{"compound": "In₃VO₆", "space_group": "#148", "system": "start: r²SCAN+U", "method": "DFT (r²SCAN+U)", "Eg (r2SCAN+U starting point of G0W0) [eV]": 0.29}